Calculated properties

orthorhombic YNi₂Ga₂ (space group Fddd) / r²SCAN / E_f -0.56 eV per atom
orthorhombic Cu₅Hg (space group Cmmm) / r²SCAN / softest optical mode frequency at q = 0 (negative if unstable) 81.60 cm-1
tetragonal Ba₆Bi₃Se₂ (space group I4/mmm) / HSE / density of states N(E) averaged over approximately EF ± 0.4 eV 0.265 states/eV per atom
monoclinic Fe₂Co₃Ni₄ (space group C2/m) / SevenNet-0 (machine-learned potential) / VRH shear modulus G 48.71 GPa / modulus of elasticity (Hill average) 131.4 GPa / νH 0.349 / longitudinal sound velocity vl (polycrystalline) 4.893 km/s / transverse acoustic velocity vT in polycrystalline form 2.358 km/s / Debye temperature from elastic wave velocities 354.6 K
monoclinic CaFeNiSi₂ (space group C2) / GGA-PBEsol / calculated bandgap energy 0.00 eV
rhombohedral Sc₃Ag₃VSe₈ (space group R-3m) / r²SCAN / E_f -1.14 eV per atom
triclinic La₄Ni₃PtO₁₀ (space group P-1), (001)-plane biaxial strain: -2% / SevenNet-l3i5 (machine-learned potential) / volume per atom 13.3 Å³ per atom
hexagonal Sc₃Co₂Ag₃ (space group P-62m) / PBEsol+DMFT / largest long-lived d-shell local moment in the paramagnetic state 0.185 μB / largest unscreened (instantaneous) d-shell local moment 1.407 μB / QP mass enhancement 1.234